DFT results

r2SCAN+rVV10 gives HfSnS3Se in Pm (remark: doubtful: it includes the strain energy of another functional's geometry) a ΔH_f of -1.11 eV per atom.
PBEsol gives AgSmO2 in R-3m an average DOS within approximately ±0.2 eV of the Fermi level of 1.531 states/eV per atom, a ⟨v_F⟩ of 0.556 10⁵ m/s, a spin polarization near E_F of 100 % and a largest local magnetic moment (spin contribution) of 5.048 μ_B.